| crystal | functional | remark | reaction energy from total electronic energies [eV] | Gibbs free energy change at 200 °C for gaseous reactants and products each at 1 bar [eV] | Gibbs free energy change at 300 °C for gaseous reactants and products each at 1 bar [eV] | Gibbs free energy change at 400 °C for gaseous reactants and products each at 1 bar [eV] |
|---|---|---|---|---|---|---|
| the reaction MoO2Cl2(g) + 3/2 Si2H6(g) → Mo(s) + SiCl2(g) + 2 SiO(g) + 9/2 H2(g) | RPBE//rev-vdW-DF2 | this method missed its lab check, putting depositions too far uphill | 3.19 | -0.01 | -0.62 | -1.23 |